Computed values

r2SCAN with HSE06 band edges run on Cd3ZnO4 [Pmn21], N on O's site, site 4b at 0.23 0.68 0.6, in the growth that favours it most finished: formation energy in the 0 charge state with the Fermi level at the valence band maximum = 3.17 eV, formation energy in the -1 charge state with the Fermi level at the valence band maximum = 4.51 eV
HSE06 hybrid DFT run on Ca3Ga3Ge3O14 [P321] finished: magnitude of the largest O magnetic moment within atomic spheres = 0.26 Bohr magnetons
r2SCAN+rVV10 run on Cl4CsHgLi [P2_1/m] finished: principal component of the electric field gradient at the lithium site = 0.048 ×10²¹ V/m²
r2SCAN+rVV10 with HSE06 band edges run on cubic antiperovskite OSnSr3, F substituting for O, Δμ at the growth limit of lowest defect ΔHf (remark: further charges may be stable) finished: formation energy for EF in the middle of the band gap = 0.28 eV
r2SCAN with HSE06 band edges run on anatase (O2Ti), interstitial Cu (remark: further charges may be stable) finished: PL peak position for radiative electron capture by the +3 charge state = 1.14 eV
r2SCAN meta-GGA run on AuNi2RhSc4 [R-3m], 197Au Mössbauer spectroscopy finished: quadrupolar splitting for Au = -0.16 mm/s, principal component of the electric field gradient at the gold site = -1.50 ×10²¹ V/m², Au-site field-gradient asymmetry parameter = 0.00
HSE06 with spin–orbit coupling run on half-Heusler BiCoZr finished: 600 K thermoelectric power (TEP) without doping = 114 uV/K, 900 K thermoelectric power (TEP) without doping = -4 uV/K
r2SCAN+rVV10 run on interface between Zn(0001) and LiCl(001) finished: interlayer distance at the interface = 3.39 angstrom
r2SCAN with spin–orbit coupling run on C2Cr4GaZn [P-6m2] finished: anisotropy constant K = -0.14 MJ/m³, MAE = -0.021 meV per magnetic atom
r2SCAN meta-GGA run on Ba6Pt2Rh [Pnnm] finished: principal component of the electric field gradient at the platinum site = -2.50 ×10²¹ V/m², Pt-site field-gradient asymmetry parameter = 0.60
r2SCAN meta-GGA run on La2CoCu3 [Pmm2] finished: lowest magnon velocity = 33 km s⁻¹
r2SCAN meta-GGA run on Mg3Ni2Ti [Fd-3m], neutral vacant Ti site, Ti-rich conditions (remark: ends as Ni on Ti's site, 4.1 Å from a vacancy of Ni) finished: formation energy E_f = 2.38 eV
r2SCAN meta-GGA run on O8PVY2 [I-4m2] finished: root-mean-square displacement of Y along one axis at 298 K = 0.066 angstrom, root-mean-square displacement of V along one axis at 298 K = 0.063 angstrom, root-mean-square displacement of P along one axis at 298 K = 0.064 angstrom, root-mean-square displacement of O along one axis at 298 K = 0.089 angstrom
r2SCAN+rVV10 run on ordered Sn0.5Ge0.5Te [Pm] finished: root-mean-square displacement of Sn along one axis at 298 K = 0.119 angstrom, root-mean-square displacement of Ge along one axis at 298 K = 0.133 angstrom, root-mean-square displacement of Te along one axis at 298 K = 0.115 angstrom
r2SCAN meta-GGA run on Au2Ba [I4_1/amd] finished: principal component of the electric field gradient at the gold site = 32.6 ×10²¹ V/m², Au-site field-gradient asymmetry parameter = 0.43
r2SCAN meta-GGA run on Cu5AuGe2 [I4/mmm], 197Au Mössbauer spectrum finished: quadrupolar splitting for Au = -1.18 mm/s, principal component of the electric field gradient at the gold site = -11.2 ×10²¹ V/m², Au-site field-gradient asymmetry parameter = 0.00
r2SCAN with spin–orbit coupling run on CoNbPt6 [C2/m] finished: local orbital moment on Nb with [1 0 −0.82] as the spin quantisation axis = -0.010 Bohr magnetons, local orbital moment on Co with [1 0 −0.82] as the spin quantisation axis = 0.082 Bohr magnetons, μ_orb of Nb (spins ∥ b) = -0.010 Bohr magnetons, μ_orb of Co (spins ∥ b) = 0.072 Bohr magnetons
r2SCAN+rVV10 run on Ba2HgPuS5 [Cc] finished: centre of gravity of the occupied Pu 5f states with respect to the top of the valence band = -1.48 eV, S 3p orbital occupancy per atom = 4.9, centre of gravity of the occupied S 3p states with respect to the top of the valence band = -1.89 eV
r2SCAN meta-GGA run on AuNi6W [P4/mmm] finished: principal component of the electric field gradient at the tungsten site = 1.70 ×10²¹ V/m², principal component of the electric field gradient at the gold site = 1.90 ×10²¹ V/m², Au-site field-gradient asymmetry parameter = 0.00, Au NQCC (absolute value) = 25.1 MHz, highest NQR transition frequency for Au = 12.6 MHz
r2SCAN+U run on BaNi(SO4)2 [C2/m], at 300 K finished: lattice thermal conductivity along the a axis = 1.6 W m-1 K-1, b-axis lattice thermal conductivity = 2.4 W m-1 K-1, lattice thermal conductivity along the c axis = 1.6 W m-1 K-1
r2SCAN meta-GGA run on Pt2TiV [P4/mmm] finished: total DOS at the Fermi energy = 0.61 per eV per atom, unrenormalized Sommerfeld coefficient γ0 = 5.72 mJ/(mol K²)
r2SCAN meta-GGA run on Sr3IrAu [C2/m], 197Au Mössbauer spectrum finished: quadrupolar splitting for Au = 1.66 mm/s, principal component of the electric field gradient at the gold site = 14.1 ×10²¹ V/m², Au-site field-gradient asymmetry parameter = 0.81
r2SCAN+rVV10 with HSE06 band edges run on single-layer BiOCl contacted by Cu(111) (remark: this method failed a lab check: a barrier's change between two contacts, against spectra) finished: φBn = -0.379 eV
r2SCAN meta-GGA run on a-Si32Zr68 (remark: a learned potential made the glass) finished: Young's modulus E = 113.272 GPa
r2SCAN+rVV10 shifted to the HSE06 gap run on C16H13BrO2 [P21] finished: Abbe coefficient = 9.7
r2SCAN meta-GGA run on AuBa2Ga5 [Cmcm], 197Au Mössbauer spectroscopy finished: quadrupolar splitting for Au = 5.58 mm/s, principal component of the electric field gradient at the gold site = 51.0 ×10²¹ V/m², Au-site field-gradient asymmetry parameter = 0.44
r2SCAN meta-GGA run on Mn2AuN [P63/mmc] finished: Au NQCC (absolute value) = 86.0 MHz, highest NQR transition frequency for Au = 48.2 MHz
r2SCAN meta-GGA run on In4Ir2Zn [R-3m] finished: principal component of the electric field gradient at the iridium site = -5.26 ×10²¹ V/m², Ir-site field-gradient asymmetry parameter = 0.00, Ir NQCC (absolute value) = 104 MHz, highest NQR transition frequency for Ir = 51.9 MHz
r2SCAN meta-GGA run on DyHg3 [P6_3/mmc] finished: lowest bulk plasmon energy = 9.34 eV
r2SCAN+rVV10 with HSE06 band edges run on hexagonal antiperovskite Ba3NSb [P6_3/mmc], Tm substituting for Ba (remark: further charges may be stable; 4f levels left out) finished: (+/0) charge transition level above the VBM = 1.43 eV
r2SCAN+rVV10 run on Cl6IrKNa2 [R3], 193Ir Mössbauer spectroscopy finished: quadrupolar splitting for Ir = 0.07 mm/s, principal component of the electric field gradient at the iridium site = 0.45 ×10²¹ V/m², Ir-site field-gradient asymmetry parameter = 0.00
r2SCAN+rVV10 shifted to the HSE06 gap run on AgCeEuSeTe2 [Cmcm] finished: calculated optical absorption onset relative to Eg = 0.25 eV, direct absorption edge (α = 10 μm⁻¹) = 1.82 eV, optical absorption coefficient for vertical transitions at a wavelength of 589 nm = 7.9 per μm, ideal solar conversion efficiency of a 0.5 micron thick PV cell without phonon-assisted absorption = 24.7 %